## 4H-SiC (P63mc, #186), interstitial Ag atom (Ag_i), in its lowest form at each charge
DD-r2SCAN results
remark: not checked against measurements
minimum principal component of the elastic dipole tensor, charge state +1, Fermi level at the valence band maximum (positive for expansion): 22.5 eV
middle eigenvalue of the elastic dipole tensor, charge state +1, EF at the valence band maximum (positive for lattice expansion): 29.7 eV
maximum eigenvalue of the elastic dipole tensor Pij for q = +1 and EF = E_VBM (positive = expansive): 29.7 eV

## monoclinic HfO2 (P21/c), C on O's site next to interstitial Li, in its lowest form at each charge
HSE06 results
remark: not checked against measurements
minimum principal component of the elastic dipole tensor, charge state +1, Fermi level at the valence band maximum (positive for expansion): 1.8 eV
middle eigenvalue of the elastic dipole tensor, charge state +1, EF at the valence band maximum (positive for lattice expansion): 13.1 eV
maximum eigenvalue of the elastic dipole tensor Pij for q = +1 and EF = E_VBM (positive = expansive): 22.1 eV

## sapphire (Al2O3), pair made of a native O interstitial and a native O interstitial (O_i–O_i), in its lowest form at each charge
HSE06 results
remark: the supercell may bias an open shell's anisotropy; not checked against measurements
minimum principal component of the elastic dipole tensor, charge state +2, Fermi level at the valence band maximum (positive for expansion): 28.1 eV
middle eigenvalue of the elastic dipole tensor, charge state +2, EF at the valence band maximum (positive for lattice expansion): 34.1 eV
maximum eigenvalue of the elastic dipole tensor Pij for q = +2 and EF = E_VBM (positive = expansive): 48.3 eV

## InGaZnO4 (P2/m, #10), pair made of an In monovacancy and a Si atom occupying a Ga lattice site (V_In–Si_Ga), with its cations ordered, in its lowest form at each charge
r2SCAN results
remark: not checked against measurements
minimum principal component of the elastic dipole tensor, charge state -2, Fermi level at the valence band maximum (positive for expansion): -7.4 eV
middle eigenvalue of the elastic dipole tensor, charge state -2, EF at the valence band maximum (positive for lattice expansion): -6.6 eV
maximum eigenvalue of the elastic dipole tensor Pij for q = -2 and EF = E_VBM (positive = expansive): -2.1 eV

## GaN, Sb atom occupying a Ga lattice site (Sb_Ga), in its lowest form at each charge
DD-r2SCAN results
remark: not checked against measurements
minimum principal component of the elastic dipole tensor, charge state +1, Fermi level at the valence band maximum (positive for expansion): 9.1 eV
middle eigenvalue of the elastic dipole tensor, charge state +1, EF at the valence band maximum (positive for lattice expansion): 13.0 eV
maximum eigenvalue of the elastic dipole tensor Pij for q = +1 and EF = E_VBM (positive = expansive): 14.3 eV